Simulation summary

Calculations on the reaction Si3H8* → SiH3SiH2SiH2* + H* on Si/Ti-terminated C54-TiSi2(131) (axes a < b < c) with harmonic transition-state theory on RPBE//rev-vdW-DF2 (remark: it probably has a faster way to split) yield a log10(k_1/s⁻¹), forward step, T = 200 °C of 13.0, a log10(k_1/s⁻¹), forward step, T = 300 °C of 13.1, a log10(k_1/s⁻¹), forward step, T = 400 °C of 13.1 and a log10 of the probability of reaction per surface impingement from the gas at 300 °C of -0.7.
With harmonic transition-state theory on rev-vdW-DF2, we obtain for NH₂* → NH* + H* on Rh(111) at a NH precoverage of 7.9 nm⁻² (supercell area of 1.01 nm²) (remark: this method missed its lab check on clean surfaces' barriers; the layer rearranges into a higher form than its reference, and a lower one may exist; the barrier may be too high, as the path starts above the reactants' lowest state) a log10(k_1/s⁻¹), forward step, T = 200 °C of -0.7, a log10(k_1/s⁻¹), forward step, T = 300 °C of 1.7 and a log10(k_1/s⁻¹), forward step, T = 400 °C of 3.4.
Calculations on the reaction AlH3Cl* + Cu* → AlH2Cl* + CuH* on Al-terminated θ-CuAl2(001) with harmonic transition-state theory on r2SCAN+rVV10//rev-vdW-DF2 (remark: the same calculation in rev-vdW-DF2 missed its lab check on barriers; the surface itself rearranges; the saddle has no imaginary mode on a rigid slab) yield a log10 of the forward rate constant in s⁻¹ at 200 °C, per site at unit coverages of 8.9, a log10 of the forward rate constant in s⁻¹ at 300 °C, per site at unit coverages of 9.6 and a log10 of the forward rate constant in s⁻¹ at 400 °C, per site at unit coverages of 10.1.
With harmonic transition-state theory on r2SCAN+rVV10//rev-vdW-DF2, we obtain for the reaction AlH(CH3)2Br* + TaBr4* → Al(CH3)2Br* + TaHBr4* on Al-terminated Al3Ta(110) (remark: the same calculation in rev-vdW-DF2 missed its lab check on barriers; close to its periodic image, so may depend on the cell's size; the barrier may be too low, as DFT didn't follow the whole path; a much lower path may exist) a log10 of the forward rate constant in s⁻¹ at 200 °C, per site at unit coverages of -8.4, a log10 of the forward rate constant in s⁻¹ at 300 °C, per site at unit coverages of -4.9, a log10 of the forward rate constant in s⁻¹ at 400 °C, per site at unit coverages of -2.4 and a log10 k_b (s⁻¹ per site, unit coverages) at 300 °C of -5.2.
Calculations on the bond scission of adsorbed C₂H₄ that gives CH₂CH* and H* on iridium (111) with harmonic transition-state theory on rev-vdW-DF2 (remark: this method missed its lab check on barriers) yield a log10(k_1/s⁻¹), forward step, T = 200 °C of 10.9, a log10(k_1/s⁻¹), forward step, T = 300 °C of 11.2, a log10(k_1/s⁻¹), forward step, T = 400 °C of 11.4, a log10 k_b (s⁻¹ per site, unit coverages) at 300 °C of 8.8 and a log10 of the probability of reaction per surface impingement from the gas at 300 °C of 0.0.
With harmonic transition-state theory on optB88-vdW//rev-vdW-DF2, we obtain for H transfer from adsorbed CpH to the Si-terminated CoSi₂(111) surface to leave adsorbed Cp (remark: the same calculation in rev-vdW-DF2 missed its lab check on barriers) a log10(k_1/s⁻¹), forward step, T = 200 °C of 6.5, a log10(k_1/s⁻¹), forward step, T = 300 °C of 8.0, a log10(k_1/s⁻¹), forward step, T = 400 °C of 9.1, a log10 k_b (s⁻¹ per site, unit coverages) at 300 °C of 7.2 and a log10 of the probability of reaction per surface impingement from the gas at 300 °C of -2.8.
Calculations on the reaction SiIN(CH3)2* → N(CH3)2* + SiI* on Si-terminated Mo3Si(110) with harmonic transition-state theory on rev-vdW-DF2 (remark: this method missed its lab check on barriers) yield a log10(k_1/s⁻¹), forward step, T = 200 °C of 7.3, a log10(k_1/s⁻¹), forward step, T = 300 °C of 8.5, a log10(k_1/s⁻¹), forward step, T = 400 °C of 9.3 and a log10 k_b (s⁻¹ per site, unit coverages) at 300 °C of 10.2.
Calculations on the decomposition of surface-bound MoCl₄ to surface-bound MoCl₃ and Cl on Mo(110) with 7.1 coadsorbed CH₃ per nm² (supercell area of 1.12 nm²) with harmonic transition-state theory on RPBE//rev-vdW-DF2 (remark: may be too fast, as any rise to the separated fragments isn't counted; the reactant is unbound in this method, so this means little) yield a log10(k_1/s⁻¹), forward step, T = 200 °C of 5.4, a log10(k_1/s⁻¹), forward step, T = 300 °C of 6.7 and a log10(k_1/s⁻¹), forward step, T = 400 °C of 7.6.
With harmonic transition-state theory on optB88-vdW//rev-vdW-DF2, we obtain for the reaction Mo(CO)6* → Mo(CO)5* + CO* on Si-terminated tetragonal MoSi2(112) (remark: the same calculation in rev-vdW-DF2 missed its lab check on barriers) a log10(k_1/s⁻¹), forward step, T = 200 °C of 4.8, a log10(k_1/s⁻¹), forward step, T = 300 °C of 6.1, a log10(k_1/s⁻¹), forward step, T = 400 °C of 7.0, a log10 k_b (s⁻¹ per site, unit coverages) at 300 °C of 1.4 and a log10 of the probability of reaction per surface impingement from the gas at 300 °C of -6.9.
Calculations on Al(CH₃)₂F* → Al(CH₃)F* + CH₃* on Al-terminated RuAl(100) with harmonic transition-state theory on optB88-vdW//rev-vdW-DF2 (remark: the same calculation in rev-vdW-DF2 missed its lab check on barriers; the saddle has no imaginary mode on a rigid slab) yield a log10(k_1/s⁻¹), forward step, T = 200 °C of 5.5, a log10(k_1/s⁻¹), forward step, T = 300 °C of 6.7, a log10(k_1/s⁻¹), forward step, T = 400 °C of 7.6, a log10 k_b (s⁻¹ per site, unit coverages) at 300 °C of 9.0 and a log10 of the probability of reaction per surface impingement from the gas at 300 °C of 0.0.
Calculations on dissociation of adsorbed CH₂N into adsorbed CH₂ and an adsorbed N atom on Al-terminated γ-TiAl(110) with harmonic transition-state theory on optB88-vdW//rev-vdW-DF2 (remark: the same calculation in rev-vdW-DF2 missed its lab check on barriers) yield a log10(k_1/s⁻¹), forward step, T = 200 °C of 0.7, a log10(k_1/s⁻¹), forward step, T = 300 °C of 2.9, a log10(k_1/s⁻¹), forward step, T = 400 °C of 4.4 and a log10 k_b (s⁻¹ per site, unit coverages) at 300 °C of -7.2.
With harmonic transition-state theory on rev-vdW-DF2, we obtain for the reaction Al(iPr-amd)I2* → Al(iPr-amd)I* + I* on Al/Co-terminated CoAl(110) (iPr-amd: N,N'-diisopropylacetamidinate) (remark: this method missed its lab check on barriers; an adsorbate has partly split; the program warned about an electronic state) a log10(k_1/s⁻¹), forward step, T = 200 °C of 10.5, a log10(k_1/s⁻¹), forward step, T = 300 °C of 10.9 and a log10(k_1/s⁻¹), forward step, T = 400 °C of 11.1.
With harmonic transition-state theory on optB88-vdW//rev-vdW-DF2, we obtain for the reaction acac* → CH3C(CH)O* + CH3CO* on Al/Rh-terminated RhAl(110) (acac: acetylacetonate) (remark: the same calculation in rev-vdW-DF2 missed its lab check on barriers) a log10(k_1/s⁻¹), forward step, T = 200 °C of 7.1, a log10(k_1/s⁻¹), forward step, T = 300 °C of 8.3, a log10(k_1/s⁻¹), forward step, T = 400 °C of 9.0 and a log10 k_b (s⁻¹ per site, unit coverages) at 300 °C of 7.0.
With harmonic transition-state theory on optB88-vdW//rev-vdW-DF2, we obtain for the reaction SiH3N(CH3)2* → N(CH3)2* + SiH3* on Si-terminated PtSi(011) (axes b < a < c) (remark: the same calculation in rev-vdW-DF2 missed its lab check on barriers) a log10(k_1/s⁻¹), forward step, T = 200 °C of 7.5, a log10(k_1/s⁻¹), forward step, T = 300 °C of 8.4, a log10(k_1/s⁻¹), forward step, T = 400 °C of 9.0, a log10 k_b (s⁻¹ per site, unit coverages) at 300 °C of 0.2 and a log10 of the probability of reaction per surface impingement from the gas at 300 °C of 0.0.
Calculations on *Al(Me-amd)I → *Al(Me-amd) + *I on NiAl(110) (Al/Ni termination) (Me-amd: N,N'-dimethylacetamidinate) with harmonic transition-state theory on rev-vdW-DF2 (remark: this method missed its lab check on barriers; the saddle has no imaginary mode on a rigid slab) yield a log10(k_1/s⁻¹), forward step, T = 200 °C of 11.8, a log10(k_1/s⁻¹), forward step, T = 300 °C of 12.1, a log10(k_1/s⁻¹), forward step, T = 400 °C of 12.3 and a log10 k_b (s⁻¹ per site, unit coverages) at 300 °C of 10.9.
With harmonic transition-state theory on r2SCAN+rVV10//rev-vdW-DF2, we obtain for the reaction MoI* → Mo* + I* on Mo/N-terminated β-Mo2N(001) (remark: the same calculation in rev-vdW-DF2 missed its lab check on barriers) a log10(k_1/s⁻¹), forward step, T = 200 °C of 10.8, a log10(k_1/s⁻¹), forward step, T = 300 °C of 11.1, a log10(k_1/s⁻¹), forward step, T = 400 °C of 11.3 and a log10 k_b (s⁻¹ per site, unit coverages) at 300 °C of 10.6.